Simulation summary

HSE06 gives Be substituting for Ga (BeGa) in zinc-blende GaSb (in its lowest form at each charge) (remark: not checked against measurements) a ΔE_f (q = -1, E_F = E_VBM) at a hydrostatic volume change ΔV/V_0 = -1.5% of -87 meV, a ΔE_f (q = -1, E_F = E_VBM) at a hydrostatic volume change ΔV/V_0 = +1.5% of 81 meV, a change in defect formation energy at -2% biaxial strain in the (001) plane for charge state -1, with the Fermi level at the VBM of -217 meV, a change in defect formation energy at +2% biaxial strain in the (001) plane for charge state -1, with the Fermi level at the VBM of -18 meV, a change in defect formation energy at -1% strain under uniaxial stress along [110], charge state -1, Fermi level at the VBM of -93 meV and a change in defect formation energy at +1% strain under uniaxial stress along [110], charge state -1, Fermi level at the VBM of -3 meV.
ωB97M-V/SMD//B3LYP-D4 with 12 explicit outer waters and a learned potential's vibrations predicts that the aqueous conversion of [Ce(H3SiO4)2(OH)(H2O)4] (capped octahedral, doublet, ligand bound by 2 O, protonated at O ×6) to [Ce(H2SiO4)(H3SiO4)(H2O)6] (dodecahedral, doublet, ligand bound by 2 O, protonated at O ×5) (balanced by liquid water; ligand, in any protonation state: silicate) (remark: not checked against measurements; unsure by about 10 kJ/mol) has a standard Gibbs energy change (ΔG°, 25 °C) of 14.0 kJ mol⁻¹.
binary-encounter-Bethe (BEB) theory on G0W0 levels//ωB97X-D3(BJ) gives gaseous EtPO3H2 (name: ethylphosphonic acid) (remark: not checked against measurements) a total electron-impact ionization cross section at 100 eV of 13.8 Å², a total electron-impact ionization cross section at 200 eV of 11.4 Å², a total electron-impact ionization cross section at 500 eV of 6.94 Å² and a total electron-impact ionization cross section at 1000 eV of 4.26 Å².
GGA-PBEsol gives the band of the O-H stretch of weakly hydrogen-bonded OH bonded to Al (one mode per cell) at the reacting site after the step O-H* + MoO2Cl2 → O-MoO2Cl* + HCl on AlN(10-10) surface with each top-layer Al capped by one OH and each top-layer N by one H (0.9 nm² cell) (remark: the product may have lower forms) a harmonic frequency of 3663 cm^-1.
TASK on r2SCAN+rVV10 geometries gives a shorted capacitor of polar (Pca21) HfO2 (111) between Ru(0001) electrodes (6 cation planes thick, hcp Ru strained to fit the film, abrupt single-domain model, polarization counted from cubic fluorite, with 1/2 O removed and 1/2 N added for each outermost cation at its top interface, polarized away from the top interface) (remark: the same calculation in HSE06 missed its lab check) a conduction-band offset from the electrode Fermi level (P away from the interface) of 2.50 eV, an electron barrier Φ_e at the interface with positive bound polarization charge of 2.85 eV, a depth of the valence-band maximum below the electrode Fermi level (P away from the interface) of 3.33 eV and a Φ_p (P pointing toward the interface) of 2.98 eV.
optB88-vdW//rev-vdW-DF2 gives the reaction Ir(CH2CHCH2)(CO)3* + O* → Ir(CH2CHCH)(CO)3* + OH* on Ir(111) precovered with 7.4 O per nm² (1.61 nm² cell) (remark: the same calculation in rev-vdW-DF2 missed its lab check on clean surfaces' barriers; the barrier may be far too high, as the path may not begin at the reactant's lowest pose; the clean surface was searched harder than the layer; the clean surface's cell may differ in width; it binds differently on the clean surface) a transition-state destabilization relative to the clean surface, both energies referenced to the gas (positive = less stable) of 2.24 eV.
PBEsol on HSE06 geometries gives an O vacancy (charge -2; 5.9 Å into the orthorhombic Hf0.5Zr0.5O2 from the interface; nearest its centre are Zr at 1.8 Å, Zr at 2.0 Å and Hf at 2.1 Å) in a stack of o-Hf0.5Zr0.5O2(100)/a-SiO2 heterostructure (remark: atoms' shifts narrowly missed their lab check; one small model of the interface; the alloy is an ordered stand-in) a defect-induced initial-state ΔE_B(Zr 3d) for one atom at a distance of 1.8 Å from the defect center of -0.67 eV, a defect-induced initial-state ΔE_B(Zr 3d) for one atom at a distance of 2.0 Å from the defect center of -1.09 eV, a defect-induced initial-state ΔE_B(Hf 4f) for one atom at a distance of 2.1 Å from the defect center of -0.38 eV, a defect-induced initial-state ΔE_B(O 1s) for one atom at a distance of 2.4 Å from the defect center of -0.11 eV, a defect-induced initial-state ΔE_B(O 1s) for one atom at a distance of 2.6 Å from the defect center of 0.02 eV and a defect-induced initial-state ΔE_B(O 1s) for one atom at a distance of 2.7 Å from the defect center of -0.13 eV.
GGA-PBEsol gives the band of the rock of CH3 bonded to Mo and Si (mixed with the rock of CH3 bonded to Si; the higher in wavenumber of 2 such; one mode per cell) at the reacting site before the step F* + SiMe3* → SiMe3F (earlier: SiMe3F dissociates at its bond to F) on uncovered (110) face of molybdenum (1.1 nm² cell) (remark: such values missed their lab check in r2SCAN+rVV10) a harmonic frequency of 823 cm^-1.
ωB97M-V/SMD//B3LYP-D4 predicts that the cleavage of the Zr–O bond by H3PO4 in water for the Zr(OH)3-OZr(OH)3 cluster model of ZrO2 (1 further explicit water, etchant at 1 mol/L, a path on which the metal first binds the new group) (remark: this method missed its lab check; includes the metal's uptake of water; the metal may hold too few waters; forms with a further bridge, which can be much lower, were left out) has a free energy of the pre-reaction complex with respect to the isolated reactants at 25 °C of -39.8 kJ mol⁻¹, a Gibbs free energy at 25 °C of intermediate Int1 (after the metal binds a new ligand other than water, before bond cleavage) referenced to the infinitely separated reactants of -90.9 kJ mol⁻¹, a free energy of the hydrogen-transfer transition state TS2 with respect to the isolated reactants at 25 °C of -68.5 kJ mol⁻¹, a free energy of intermediate 2, with the bond unbroken and a new non-aqua ligand on the metal centre, relative to the isolated reactants at 25 °C of -88.0 kJ mol⁻¹, a Gibbs free energy of TS3 (Zr-O bond formation) relative to the separated reactants at 25 °C of -70.4 kJ mol⁻¹ and a ΔG(separated reactants → Int3, 25 °C) with the bond unbroken and a new metal-bound group other than H₂O of -109.4 kJ mol⁻¹.
r²SCAN predicts that a Zn atom (bonded to 4 O; to 3 O without the defect; 2.54 Å from the defect) at interstitial H (charge +1; as a hydroxyl; nearest metals Zn at 2.4 Å, Zn at 2.5 Å, Zn at 2.6 Å, Zn at 2.6 Å and Ga at 2.8 Å) in gallium zinc oxide (amorphous, 1 Ga per 5 Zn) (remark: such values missed their lab check; a learned potential made the glass) has a ⁶⁷Zn quadrupole coupling C_Q (eQV_zz/h) of 27.6 MHz and an asymmetry η_Q of the quadrupole coupling tensor of 0.53.
PBE0-D3(BJ)/SMD//B3LYP-D4 gives the rupture of the Si–N linkage upon HF2⁻ attack on SiF3–NHSiF3 (a molecular model of silicon nitride) in aqueous media (3 further explicit waters, etchant at 1 mol/L, associative path) (remark: this method missed its lab check) a free energy of the pre-reaction complex with respect to the isolated reactants at 25 °C of 22.1 kJ mol⁻¹, a ΔG of TS1 for Si-O bond formation at 25 °C with respect to the separate reactants of 26.2 kJ mol⁻¹, a ΔG of the first intermediate (adduct) vs. separated reactants at 25 °C of -21.9 kJ mol⁻¹, a relative free energy at 25 °C of the adduct formed as the second intermediate, with the sum of the isolated reactants set to zero of -23.9 kJ mol⁻¹, a free energy of TS3 with respect to the isolated reactants at 25 °C for Si–F bond formation with 2 hydrogen transfers of 18.9 kJ mol⁻¹ and a G_rel of the 3rd intermediate (adduct, T = 25 °C, zero at isolated reactants) of -15.8 kJ mol⁻¹.
LDA predicts that P21/c-Hf0.5Zr0.5O2 (clamped to the polar phase's (011) plane at +1% biaxial strain, in its own lowest orientation, one quasi-random Hf16Zr16O64 cell) (remark: not checked against measurements) has a total energy difference with respect to the Pca2_1 ferroelectric film of 75.7 meV per formula unit.